formula, space group, system, theory, remark, result
Sn7Ge3Pb2, P3m1, -, PBE+SOC, doubtful: it includes the strain energy of another functional's geometry, E_f 0.09 eV per atom
ZrMoIr2Si2, Pmc21, under 8 GPa, PBEsol, -, atomic volume 14.4 Å^3/atom
LaYCo4Au4As4, Pm, -, MACE-MPA-0 (machine-learned potential), -, atomic volume 17.4 Å^3/atom
LaSrAlTiO6, F-43m, -, PBEsol, doubtful, me* 1.13 m0